Within ωB97M-V//ωB97X-D3(BJ), gaseous BMe2(dmp) (name: (3-dimethylaminopropyl)dimethylborane) is found to have a C 2p component of the MO emptied upon vertical ionization of 64 %, a B 2p component of the MO emptied upon vertical ionization of 18 %, a H 1s component of the MO emptied upon vertical ionization of 13 % and a r$_{rms}$ of the orbital vacated on vertical ionisation of 1.8 angstrom.